Simulation summary

Within LDA, Sn2SiC (space group P3m1) is found to have a cell volume per atom of 20 Å3/atom.
Within LDA, the Nb-Mn-Cd compound NbMn4Cd (space group F-43m) (on the lattice of NbMn4In) is found to have a net magnetic moment μ of 0.2 μB/atom.
the Mg-La compound Mg3La (space group Fm-3m) was studied in r²SCAN, where its bulk modulus K equals 39 GPa.
BaZnAlSi2 (barium zinc aluminum silicide) (space group I-4m2) was studied in PBEsol, where its average DOS within approximately ±0.2 eV of the Fermi level equals 0.422 states/eV per atom, its polycrystalline shear modulus in the Voigt-Reuss-Hill approximation equals 30.37 GPa, its E_Hill equals 79.17 GPa, its second-order elastic constant C11 equals 99.37 GPa, its second-order elastic constant C12 equals 39.14 GPa and its second-order elastic constant C13 equals 61.62 GPa.
Within MACE-MPA-0 (machine-learned potential), the V-Pt-Zn compound V6PtZn (space group Pm-3) (remark: without LO-TO splitting) is found to have a maximum zone-center phonon frequency (no LO-TO splitting) of 194 cm-1.
Hg3S2Se (space group Imm2) was studied in LDA (remark: without LO-TO splitting), where its maximum zone-center phonon frequency (no LO-TO splitting) equals 284 cm-1.
Within PBEsol, NaAuICl (space group R3m) (remark: without LO-TO splitting) is found to have a maximum zone-center phonon frequency (no LO-TO splitting) of 316 cm-1.
Within PBEsol, the Ti-Au-In-Pb compound Ti6Au4InPb (space group I4/mmm) is found to have an average DOS within approximately ±0.4 eV of the Fermi level of 1.103 states/eV per atom, a highest Γ-point phonon frequency of the simulation cell of 252.2 cm-1 and a mixing energy relative to Ti3Au2In and Ti3Au2Pb in the P4/mmm structure of -7.999 meV per atom.